Calculated properties

formula	system	functional	remark	nearest-neighbor Pt-O distance (charge state +4) [Å]	nearest-neighbor Pt-O distance (charge state +2) [Å]	nearest-neighbor Pt-O distance (charge state 0) [Å]
baddeleyite (zirconia)	interstitial Pt (Ptᵢ)	DD-RSH-CAM	this charge state isn't settled	1.96	1.98	1.98